| Crystal | Symmetry | System | Method | Remark | Result |
|---|---|---|---|---|---|
| Mo3Si | Pm-3n | W migration by the interstitial mechanism | RPBE on r²SCAN geometries | not checked against measurements | 3D migration barrier 1.55 eV; dissolution energy of W at the rate-limiting saddle point (reference: bulk tungsten) 8.68 eV; E_int − E_min, with E_int for the true interstitial and E_min for the lowest-energy form, on a host site 0.87 eV; migration barrier for purely interstitial diffusion, without occupying a host lattice site 1.02 eV |
| β-Ga2O3 | - | magnesium atom occupying a gallium lattice site paired with a tin atom occupying a gallium lattice site, charge +1, spin 1/2, on the Ga site with 6 O at a mean 2.00 Å and the Ga site with 6 O at a mean 2.00 Å, about C1 symmetry, nucleus: O with 3 Ga at 1.84 to 1.96 Å, 3.03 Å from the atom with the most spin | PBEsol on HSE06 geometries | - | ¹⁷O Fermi contact term -4.52 MHz; ¹⁷O anisotropic hfi parameter (A∥ − a)/2 -8.66 MHz; oxygen-17 quadrupole coupling constant (QCC) 4.05 MHz; spin-up minus spin-down electron count in the atom's Voronoi cell 0.055 electrons |
| near-interfacial Si DB (three back bonds to O) with added Br in a stack of SiO2 on {0001}-oriented 4H-SiC | - | 4.6 Å inside the amorphous SiO2 layer from interface 1, which it forms with the Si face ((0001)) of 4H-SiC | hybrid DFT (HSE06) | one site in one model; the site was built around H, so may be tight; a lower structure may be missing; not checked against measurements | energy of the passivation reaction with atoms taken from or returned to Br2 molecules, for a Fermi level in the middle of the 4H-SiC band gap (negative when exothermic) -2.15 eV; reaction energy for defect + HBr → passivated defect + 1/2 H2 (negative if exothermic), Fermi level at midgap of 4H-SiC -1.61 eV |
| α-quartz SiO2(10-10) with 7.6 vicinal silanols per nm² | - | Al atom (in C2H6Al; bonded to 2 C, and to 2 O of the surface) of the adsorbed product of the step O-H* + AlMe3 → O-AlMe2* + CH4, coverage 0.76 per nm² | r²SCAN on r²SCAN+rVV10 geometries | the product may have lower forms | atoms-in-molecules (AIM) charge on Al in the ground state 2.37 e; Bader charge of Al with the core hole (hole charge included) 2.56 e; ΔN_Bader of the adsorbate (core-hole state minus ground state, overestimates charge transfer) 0.22 |
| gas-phase dissociation Hf(NHMe)(NMe2)3 → Hf(NMe2)3 + NHMe | - | - | ωB97M-V//ωB97X-D3(BJ) | not checked against measurements | BDE at 0 K 4.36 eV |
| amorphous oxide of Ga and Zn in the atomic ratio 1:1 | - | O atom (neighbours Ga at 1.84 Å (which has 4 O), Ga at 1.85 Å (4 O), Zn at 1.93 Å (4 O); 3.76 Å from the defect) at an O vacancy (charge +2; the missing O was bonded to 2 Ga and 1 Zn; nearest metals Ga at 1.9 Å, Zn at 2.0 Å, Ga at 2.7 Å, Ga at 3.3 Å and Zn at 3.4 Å) | r²SCAN with half a core hole | such values missed their lab check; a learned potential made the glass | O K-edge onset energy relative to that of the same atom in the defect-free cell -0.20 eV; change in oxygen K-edge X-ray absorption centroid energy from that of the same atom without the defect 0.50 eV |
| aqueous cleavage of the Si-C bond of SiF3-CH=CH2 (a cluster model of a low-k film, as made or after a plasma) by F⁻ | - | 3 additional explicit water molecules, 1 M etchant, associative mechanism | ωB97M-V/C-PCM//B3LYP-D4 | this method missed its lab check | Δ‡G at 25 °C (greatest increase from the reactants or any preceding local minimum) 111.2 kJ mol⁻¹; log₁₀(k_TST/s⁻¹) per bond (25 °C, [etchant] = 1 M) -6.7 |
| TaCl5 adsorbate on a bare β-Si3N4(0001) slab | - | adsorbed without dissociation, 0.67/nm² | r²SCAN+rVV10 | partly dissociated, with a bond stretched by over 18%; the surface is metastable, as it has a lower form | adsorbate net charge from Bader analysis -0.43 e; vacuum energy level shift on adsorption -0.47 eV |
| fluorinated monoclinic HfO2(001) surface with 7.6 bridging F atoms per nm² | - | N atom (bonded to 2 C and Si) of intact adsorbed SiMe2(NMe2)2, surface concentration Γ = 0.95 nm⁻² | r²SCAN ΔSCF on r²SCAN+rVV10 geometries | its lab check passed, but had no case like this; one of several forms of this termination; the surface is metastable, as it has a lower form | N 1s binding energy (referenced to the vacuum level of the adsorbate-free surface, calibrated to one measured line) 404.12 eV |
| hydrogen-free a-SiOC containing 9 at.% carbon (Si42C10O64 cell) | - | reaction Si-C + HCl → Si-Cl + H-C of one molecule with one Si-C bond, at a representative 1.89 Å Si–C bond, with the attacked Si coordinated by 2 O and 2 C, and the leaving C by 4 Si at 82°, 112° and 120° to that bond | r²SCAN+rVV10 | barely checked against measurements; the glass is a bond-switching model; probably about 0.2 eV too low, to judge by coupled cluster on molecules | energy of the activated complex relative to the free gas and the bare glass 2.79 eV; ETS − E(lowest state of the molecule beside the bond) 3.23 eV |
| theta-Al2O3 | - | nitrogen atom occupying an oxygen lattice site paired with a vacancy on the oxygen sublattice, charge 0, spin 1/2, on the O site with 3 Al at a mean 1.83 Å and the O site with 4 Al at a mean 1.93 Å, about Cs symmetry, nucleus: O with 3 Al at 1.76 to 1.88 Å, 3.19 Å from the atom with the most spin, mean of 2 alike | hybrid DFT (HSE06) | this charge is never the stable one | site-projected net spin of p character (PAW sphere) 0.011 electrons |
| InP | F-43m | ordered alloy formed by replacing 1 out of every 8 P atoms with N, In8P7N (F-43m), uncharged cell | DFT (r2SCAN) | good to about 1 Å³ | volume difference from the pure host crystal per nitrogen atom -23.1 Å3 |
| Ni2Al3 | P-3m1 | vacancy-mediated gallium diffusion, on the Ni sublattice, in a pair with one Ni vacancy | DFT (r2SCAN) | not checked against measurements; the whole cell distorts, so it may depend on the cell's size; an upper bound; activation energies built on it missed their lab check | activation energy for migration within the (001) plane 2.94 eV; upper bound on the 3D migration barrier 3.07 eV; E_saddle,max (solute hops) − E_min (solute–vacancy pair) 1.65 eV |
| 4H-SiC(000-1), otherwise H-terminated | - | reaction PH3(g) → PH2* + H* (dissociative adsorption) at two neighbouring top atoms (bare C and bare C), 0.98 nm² surface cell | r²SCAN+rVV10 | - | R(P-C) in the transition-state geometry, new bond 1.74 Å; R(H-C) in the transition-state geometry, new bond 2.08 Å; TS bond length of the P–H bond that is cleaved 1.48 Å; lower bound on ν‡ (imaginary mode, absolute value) 293 1/cm |
| cubic Y2O3 | - | aluminum atom occupying an yttrium lattice site, charge +1, spin 1/2, on the Y site with 6 O at a mean 2.28 Å, about C1 symmetry, nucleus: Y with 6 O at 2.23 to 2.39 Å, 2.23 Å from the atom with the most spin | DD-PBE0 on HSE06 geometries | the isotropic part lacks core polarization | ⁸⁹Y isotropic hyperfine coupling constant 9.11 MHz; ⁸⁹Y uniaxial hyperfine constant (A∥ − a_iso)/2 0.22 MHz |
| AlN | - | scandium atom occupying an aluminum lattice site paired with a vacancy on the aluminum sublattice, charge -1, spin 1, about Cs symmetry, nucleus: Al with 4 N at 1.87 to 1.90 Å, 1.87 Å from the atom with the most spin, mean of 2 alike | PBEsol on HSE06 geometries | the isotropic part lacks core polarization | a_iso(²⁷Al) -11.3 MHz; axial part b of the aluminum-27 hyperfine interaction (A∥ = A_iso + 2b) 0.51 MHz |